Simulation summary

- cubic Ta3Ni in Pm-3n: SevenNet-0 (machine-learned potential) polycrystalline longitudinal sound velocity 4.123 km s⁻¹, transverse elastic wave velocity in the polycrystal 1.692 km s⁻¹, θ_D from elastic constants 223.8 K
- cubic TaRu7 in Fm-3m: SevenNet-0 (machine-learned potential) polycrystalline longitudinal sound velocity 4.912 km s⁻¹, transverse elastic wave velocity in the polycrystal 1.482 km s⁻¹, θ_D from elastic constants 206.5 K
- UPt4Sn in F-43m: MACE-MPA-0 (machine-learned potential) polycrystalline longitudinal sound velocity 3.770 km s⁻¹, transverse elastic wave velocity in the polycrystal 1.690 km s⁻¹, θ_D from elastic constants 214.5 K
- tetragonal LuFeNS in P4/mmm: DFT (r2SCAN) (remark: not the ground state; doubtful) polycrystalline longitudinal sound velocity 5.233 km s⁻¹, transverse elastic wave velocity in the polycrystal 2.922 km s⁻¹, θ_D from elastic constants 395.1 K
- cubic Co4CuIn in F-43m: MACE-MPA-0 (machine-learned potential) polycrystalline longitudinal sound velocity 4.977 km s⁻¹, transverse elastic wave velocity in the polycrystal 2.371 km s⁻¹, θ_D from elastic constants 337.9 K
- cubic CoCuP in F-43m: PET-OMat-S (machine-learned potential) polycrystalline longitudinal sound velocity 5.735 km s⁻¹, transverse elastic wave velocity in the polycrystal 2.630 km s⁻¹, θ_D from elastic constants 381.1 K
- tetragonal Co2NiPd in P4/nmm: DFT-PBEsol polycrystalline longitudinal sound velocity 5.986 km s⁻¹, transverse elastic wave velocity in the polycrystal 3.211 km s⁻¹, θ_D from elastic constants 472.3 K
- PuPd in Pnma: DFT-PBEsol polycrystalline longitudinal sound velocity 2.878 km s⁻¹, transverse elastic wave velocity in the polycrystal 1.140 km s⁻¹, θ_D from elastic constants 137.9 K
- ZnCu4In in F-43m: PET-OMat-S (machine-learned potential) polycrystalline longitudinal sound velocity 4.243 km s⁻¹, transverse elastic wave velocity in the polycrystal 2.093 km s⁻¹, θ_D from elastic constants 289.0 K
- ScTiPbN in P-6m2: DFT-PBEsol polycrystalline longitudinal sound velocity 5.213 km s⁻¹, transverse elastic wave velocity in the polycrystal 3.013 km s⁻¹, θ_D from elastic constants 396.7 K
- cubic PbO in Fm-3m, on the lattice of BaO: N12 polycrystalline longitudinal sound velocity 2.736 km s⁻¹, transverse elastic wave velocity in the polycrystal 1.530 km s⁻¹, θ_D from elastic constants 184.4 K
- tetragonal Y2CoCu in P4/mmm: DFT-PBEsol (remark: not the ground state) polycrystalline longitudinal sound velocity 4.481 km s⁻¹, transverse elastic wave velocity in the polycrystal 2.350 km s⁻¹, θ_D from elastic constants 293.2 K
- cubic IrPd3 in Pm-3m: DFT (r2SCAN) polycrystalline longitudinal sound velocity 4.946 km s⁻¹, transverse elastic wave velocity in the polycrystal 2.508 km s⁻¹, θ_D from elastic constants 341.5 K
- L12 Pd3Sn: DFT-PBEsol polycrystalline longitudinal sound velocity 4.814 km s⁻¹, transverse elastic wave velocity in the polycrystal 2.408 km s⁻¹, θ_D from elastic constants 321.1 K
- cubic Mo in Fm-3m: EAM (force field) (remark: doubtful: the cell is unstable against strain in DFT) polycrystalline longitudinal sound velocity 4.746 km s⁻¹, transverse elastic wave velocity in the polycrystal 2.420 km s⁻¹, θ_D from elastic constants 311.1 K [experiment: Mo (Im-3m): longitudinal speed of sound = 6.29 km/s (293 K), transverse speed of sound = 3350 m/s, or 3.35 km/s (298 K); Mo (bcc): Debye temperature = 460 K (approximate)]
- NbS in I41md: DFT (LDA) polycrystalline longitudinal sound velocity 7.137 km s⁻¹, transverse elastic wave velocity in the polycrystal 3.943 km s⁻¹, θ_D from elastic constants 530.7 K
- Zr6AgSn in Pm-3: PET-OMAD-S (machine-learned potential) polycrystalline longitudinal sound velocity 4.468 km s⁻¹, transverse elastic wave velocity in the polycrystal 2.266 km s⁻¹, θ_D from elastic constants 274.0 K
- antiperovskite La3InO in Pm-3m: MACE-MPA-0 (machine-learned potential) polycrystalline longitudinal sound velocity 4.109 km s⁻¹, transverse elastic wave velocity in the polycrystal 2.305 km s⁻¹, θ_D from elastic constants 257.9 K
- L12 Pt3Ge: SevenNet-l3i5 (machine-learned potential) polycrystalline longitudinal sound velocity 4.016 km s⁻¹, transverse elastic wave velocity in the polycrystal 1.700 km s⁻¹, θ_D from elastic constants 228.9 K
- cubic Mo12IrRh3 in Fm-3: SevenNet-0 (machine-learned potential) polycrystalline longitudinal sound velocity 5.791 km s⁻¹, transverse elastic wave velocity in the polycrystal 2.544 km s⁻¹, θ_D from elastic constants 342.8 K
- cubic LaMg5 in F-43m: PET-OMAD-S (machine-learned potential) polycrystalline longitudinal sound velocity 3.975 km s⁻¹, transverse elastic wave velocity in the polycrystal 1.714 km s⁻¹, θ_D from elastic constants 195.6 K
- half-Heusler ZrPdPb: EAM (force field) polycrystalline longitudinal sound velocity 3.358 km s⁻¹, transverse elastic wave velocity in the polycrystal 1.048 km s⁻¹, θ_D from elastic constants 120.2 K
- cubic FeRu7 in Fm-3m: MACE-MPA-0 (machine-learned potential) polycrystalline longitudinal sound velocity 6.702 km s⁻¹, transverse elastic wave velocity in the polycrystal 3.912 km s⁻¹, θ_D from elastic constants 539.3 K
- orthorhombic Nb3VCr2Co2 in Cmcm: DFT-PBEsol polycrystalline longitudinal sound velocity 5.978 km s⁻¹, transverse elastic wave velocity in the polycrystal 2.637 km s⁻¹, θ_D from elastic constants 372.7 K